Computed values

Al₂InScO₆ in P3̄m1
functional: LAK
CBM effective mass: 0.47 m0

TlScS₂ in P6₃/mmc, +5.4% [0001]/[11̄00] shear strain
functional: r²SCAN
CBM effective mass: 0.95 m0

Sn₂HfPb₃O₉ in P4/mmm
functional: mBJ
CBM effective mass: 0.42 m0

Ruddlesden-Popper distrontium stannate in I4/mmm, biaxial ε_∥ = +1%, (100) plane
functional: GGA-PBEsol
CBM effective mass: 0.35 m0

GeSiO₄ in P2₁, at 6 GPa
functional: GGA-PBE
CBM effective mass: 0.49 m0

h-boron nitride
functional: DFT-LDA
CBM effective mass: 0.52 m0

Mg₂C₂O₃Se₃ in C2
functional: r²SCAN
remark: doubtful
CBM effective mass: 1.93 m0

Sn₂Rb₂O₃ in R3̄m, (0001)-plane biaxial strain: +1%, cell clamped out of plane
functional: AM05
remark: doubtful: the differences between the cells may be largely numerical noise or rounding
CBM effective mass: 0.34 m0